Calculated properties

compound; symmetry; method; K0 [GPa]
Ti₃Mo₂GeC₄; P6₃/mmc; GGA-PBEsol; 251
PdHfS2; P3m1; r²SCAN; 103
CdZnP4; P41; r2SCAN+rVV10; 71
ScMgSbTe; P4/mmm; r²SCAN; 60
indium hafnium sulfide (InHf₃S₆); R-3m; r2SCAN+rVV10; 40
Zr₄VMo₁₂SbO₄₈; P3; r2SCAN+rVV10; 37
Mg-Ti-Hg compound Mg₈TiHg₇; Pmm2; r²SCAN; 58
Ta₂BSe₂; R-3m; r2SCAN+rVV10; 67
palladium indium germanide (Pd₅In₂Ge); Pbam; r²SCAN; 142
manganese germanide (Mn₅Ge₃); P6₃/mcm; r²SCAN; 104
NaSi₃As₃; P6₃/m; r2SCAN+rVV10; 21
GeSi₇; Pbam; r2SCAN+rVV10; 91